| formula | functional | remark | result |
|---|---|---|---|
| BiInO$_3$(110) with a FeAl$_3$Si$_2$(001) overlayer | r2SCAN+rVV10 with HSE06 band edges | this method failed a lab check: a barrier's change between two metals on one substrate | n-SBH 0.88 eV |
| Fm-3m Rh2P(110) on Pnma Bi2S3(100) | r2SCAN+rVV10 with HSE06 band edges | this method failed a lab check: a barrier's change between two metals on one substrate | n-SBH -0.07 eV |
| SrGeO$_3$(10$\bar{1}$) with a NbAs(001) overlayer | r2SCAN+rVV10 with HSE06 band edges | this method failed a lab check: a barrier's change between two metals on one substrate | n-SBH 1.31 eV; p-SBH 3.96 eV |
| monolayer Bi2Te3 on Ti(11-20) | r2SCAN+rVV10 with HSE06 band edges | the sheet didn't stay whole; this method failed a lab check: a barrier's change between two contacts, against spectra | n-SBH -0.749 eV; p-SBH 1.187 eV |
| Lu deposited on ZnS(001) | r2SCAN with HSE06 band edges | this method failed a lab check: a barrier's change between two contacts on one III–V crystal; this method failed a lab check: a barrier's change between two nitrides or other such compounds on Si or Ge | n-SBH 1.04 eV; p-SBH 2.32 eV |
| monolayer BiOI on Ni(100) | r2SCAN+rVV10 with HSE06 band edges | this method failed a lab check: a barrier's change between two contacts, against spectra | n-SBH -0.558 eV |
| PbS(100) with a hexagonal NbN(10$\bar{1}$0) overlayer | r2SCAN+rVV10 with HSE06 band edges | this method failed a lab check: a barrier's change between two metals on one substrate | n-SBH 0.28 eV; p-SBH 0.02 eV |
| CuSe$_2$ deposited on 3C-SiC(001) | r2SCAN with HSE06 band edges | this method failed its lab check | n-SBH 0.21 eV |
| Ge$_4$As$_2$Te$_7$(0001) with a Mo$_3$Si(111) overlayer | r2SCAN+rVV10 with HSE06 band edges | this method failed a lab check: a barrier's change between two metals on one substrate | n-SBH 0.18 eV |
| NbN(100)/single-layer Bi$_2$Te$_3$ contact | r2SCAN+rVV10 with HSE06 band edges | this method failed a lab check: a barrier's change between two contacts, against spectra | n-SBH -1.121 eV; p-SBH 1.559 eV |
| FeSe$_2$(101) with a VRh$_3$(100) overlayer | r2SCAN+rVV10 with HSE06 band edges | this method failed a lab check: a barrier's change between two metals on one substrate | n-SBH 0.74 eV; p-SBH 0.81 eV |
| Ti$_{0.8}$Ca$_{0.2}$O$_{1.8}$/GaN | r2SCAN with hybrid band edges | a learned potential made the glass; this method failed a lab check: barrier for electrons | conduction band discontinuity ΔE$_c$ (positive if higher in Ti$_{0.8}$Ca$_{0.2}$O$_{1.8}$) 0.708 eV |